{"formula": "TaC", "sg": "Fm-3m", "case": "free-standing [110] nanowire (d = 0.79 nm), 14 atoms per repeat, as Ta7C7", "xc": "r²SCAN", "remark": "this method missed its lab check on elements' work functions; magnetic here, unlike the bulk, perhaps spuriously", "work function [eV]": 4.40}
{"formula": "an O vacancy near the interface of Al2SiO5 on GaN(0001)", "case": "4.8 Å into the amorphous Al2SiO5 from interface 2, the N face, (000-1), of GaN against Al2SiO5, at a site bonded to 3 Al", "xc": "HSE", "remark": "one site in one model; this method missed its lab check", "isotropic Al-27 hyperfine coupling of the atom with the most spin (charge state +1) [MHz]": 896.7}
{"formula": "H interstitial in amorphous In-Ga-Zn-O (In:Ga:Zn = 5:1:3)", "case": "168-atom sample no. 1", "xc": "DD-PBE0", "remark": "a learned potential made the glass; the activation energy is too high, to judge by measurements", "long-range migration barrier from the deepest site (charge +1) [eV]": 1.20}
{"formula": "amorphous indium gallium oxide with an atomic In:Ga ratio of 1:2", "case": "O atom (bonded to 2 Ga; 3.53 Å from the defect) at an O vacancy holding one H (charge +1; as H on metal; the missing O was bonded to 2 In and 1 Ga; nearest metals Ga at 1.7 Å, In at 2.1 Å, In at 2.3 Å, Ga at 3.4 Å and Ga at 3.5 Å)", "xc": "r²SCAN", "remark": "not checked against measurements; a learned potential made the glass; without the cell's charged background, about 0.2 eV higher per unit of positive charge; with the core hole its sign may differ", "initial-state O 1s binding-energy shift (relative to its element's mean in the defect-free film) [eV]": -0.93, "initial-state O 1s binding-energy shift (relative to the same atom without the defect) [eV]": 0.04}
{"formula": "α-Al2O3", "case": "Cl-F pair (Cl_O–F_O), in its lowest form at each charge", "xc": "r²SCAN", "remark": "its two charges lie on unlike sites or axes; not checked against measurements", "transition level above valence band (0/-2) [eV]": 6.86, "pressure coefficient of the transition level's height above the valence band (0/-2) [meV/GPa]": 29, "pressure coefficient of the transition level's depth below the conduction band (0/-2) [meV/GPa]": 21}
{"formula": "fluorinated wurtzite ZnO(10-10), with 11.9 F per nm²", "case": "ligand transfer F* + SiF3Cl → Cl* + SiF4, which hands Cl to a top Zn atom (originally bonded to 4 F and 1 O), 1.34 nm² cell", "xc": "RPBE//r2SCAN+rVV10", "remark": "not checked against measurements; other bonds change too; the product has a lower form; the surface is metastable, as it has a lower form", "reaction energy (from the separated reactants to the separated products) [eV]": 0.31, "desorption energy of the gaseous product [eV]": -0.27}
{"formula": "amorphous indium zinc oxide with an atomic In:Zn ratio of 2:1", "case": "O atom (bonded to 3 In; 1.83 Å from the defect) at an O vacancy holding two H (charge +2; as one H on metal and a hydroxyl; the missing O was bonded to 4 In; nearest metals In at 1.9 Å, In at 2.0 Å, In at 2.4 Å, In at 2.6 Å and In at 3.3 Å)", "xc": "r²SCAN", "remark": "such values missed their lab check; a learned potential made the glass; includes a lasting rearrangement of the glass", "quadrupole coupling C_Q of ¹⁷O [MHz]": 3.83, "field-gradient asymmetry η": 0.66}
{"formula": "reaction Ir(C2H4)2(acac)* → Ir(CH3C(O)CC(CH3)O)(C2H4)2* + H* on Ir(111) precovered with 5.6 CO per nm²", "case": "1.61 nm² cell, acac: acetylacetonate", "xc": "harmonic transition-state theory on RPBE//rev-vdW-DF2", "remark": "the barrier may be too high, as the path starts above the reactants' lowest state; may be too fast, as any rise to the separated fragments isn't counted; the reactant is unbound in this method, so this means little", "log10 of the forward rate constant in s⁻¹ (200 °C)": 1.6, "log10 of the forward rate constant in s⁻¹ (300 °C)": 3.4, "log10 of the forward rate constant in s⁻¹ (400 °C)": 4.8}
{"formula": "SiH2I2* on TaSi2(10-12) (Si-terminated) with 6.5 I per nm² pre-adsorbed", "case": "1.53 nm² cell", "xc": "RPBE//rev-vdW-DF2", "remark": "the same calculation in rev-vdW-DF2 missed its lab check on clean surfaces; the surface itself rearranges; an adsorbed state may be short-lived; it may split as it lands; the search may have missed a lower arrangement of the layer; it binds differently on the clean surface", "change in adsorption energy from the clean surface (positive if weaker) [eV]": 0.11}
{"formula": "hydroxylated monoclinic HfO2(-111), with 2.3 terminal OH and 2.3 bridging OH per nm²", "case": "band of the C-C stretch of CH bonded to two C and Ru (mixed with the bend of CH bonded to two C and Ru; 3 modes per cell) at the reacting site after the step O-H* + Ru(EtCp)(dmpd) → O-Ru(EtCp)* + Hdmpd (dmpd = 2,4-dimethylpentadienyl), 1.3 nm² cell", "xc": "r2SCAN+rVV10", "remark": "not checked against measurements; the product may have lower forms", "infrared intensity (per cell, field normal to the surface) [km/mol]": 1.4}
{"formula": "Ru(0001) with a (2×2) O adlayer at quarter-monolayer coverage in hcp hollows", "case": "band of the in-plane vibration of H bonded to three Ru (the higher in wavenumber of 2 such; 2 modes per cell) at the reacting site after the step H2 → H* + H* (H2 dissociates at a bond to H), 1.0 nm² cell", "xc": "rev-vdW-DF2", "remark": "such values missed their lab check in r2SCAN+rVV10; the product may have lower forms", "harmonic wavenumber (intensity-weighted mean) [cm-1]": 775}
{"formula": "zincblende GaP", "case": "interstitial B diffusion, path: the lowest for long-range travel, charge -1", "xc": "r²SCAN", "remark": "not checked against measurements", "migration barrier [eV]": 0.89}
{"formula": "wurtzite GaN", "sg": "P63mc", "case": "In-vacancy pair (In_Ga–Vac_Ga), charge -2, spin 1/2, about Cs symmetry, nucleus: Ga with 4 N at 1.94 to 1.95 Å, 4.4 Å from the atom with the most spin, mean of 2 alike", "xc": "DD-PBE0 on HSE06 geometries", "quadrupole coupling eQVzz/h of ⁶⁹Ga [MHz]": 2.49, "net spin on the atom (in its Voronoi cell) [electrons]": 0.001}
{"formula": "Al2O3/Al0.25Ga0.75N(0001) interface", "case": "Ga atom (bonded to 4 N at 1.92 to 1.97 Å; 3.7 Å from the defect's centre; 4.1 Å into the Al0.25Ga0.75N from the interface at the N face (000-1) of Al0.25Ga0.75N) at interstitial H (charge -1; 4.8 Å into the Al0.25Ga0.75N from the interface at the N face (000-1) of Al0.25Ga0.75N) in a stack", "xc": "r2SCAN ΔSCF on HSE06 geometries", "remark": "atoms' shifts narrowly missed their lab check; one small model of the interface; the glass has partly ordered", "core-level Ga 2p binding-energy shift (relative to the same atom without the defect) [eV]": -0.45}
{"formula": "OH-terminated amorphous Ta2O5 (4.7 OH/nm²)", "case": "reaction O-H* + O-Ti(OiPr)3* → (O)2Ti(OiPr)2* + iPrOH (later ligand exchange; following O-H* + Ti(OiPr)4 → O-Ti(OiPr)3* + iPrOH; the grafted Ti is bonded to two O and one OH of the surface), 1.27 nm² cell", "xc": "RPBE//r2SCAN+rVV10", "remark": "r2SCAN+rVV10 missed its lab check on barriers; one patch of a glass that a learned potential made", "activation barrier (from the start of the path) [eV]": 0.28, "reverse barrier (from the adsorbed products) [eV]": 0.20}
{"formula": "a-InGaZnO (In:Ga:Zn = 3:2:1)", "case": "O atom (bonded to 3 In; 2.47 Å from the defect) at interstitial H (charge -1; as H on metal; nearest metals Ga at 1.6 Å, In at 2.3 Å, Zn at 2.7 Å, In at 2.8 Å and In at 3.3 Å)", "xc": "HSE06 on r2SCAN geometries", "remark": "such values missed their lab check; a learned potential made the glass; usually not the lowest form at this charge", "quadrupole coupling C_Q of ¹⁷O [MHz]": 6.38}